When Ti$_{2}$Co$_{3}$Pt$_{3}$ (Pmmm, no. 47) is calculated with r²SCAN, the CIELAB lightness is 85, the CIE 1976 a* coordinate is 0.00, the CIELAB yellow-blue coordinate b* is 1 and the CIELAB chroma C* is 1.